Simulation summary

Within DFT-PBE, Lu4ScGaAl2O12 in No. 146 (remark: doubtful: it includes the strain energy of another functional's geometry) is found to have a Lu2GaAlO6–Lu2ScAlO6 mixing energy (R3 endmembers as reference) of 1.655 meV atom⁻¹.